DFT results

Q: What does rigid-ion Morse (force field) give for ordered Si$_{0.5}$Ge$_{0.5}$O$_2$ [I4$_1$md]?
A: The energy of mixing ΔE$_{mix}$ (reference states: SiO$_2$ and GeO$_2$, both in space group P42/mnm) is 17.89 meV per atom.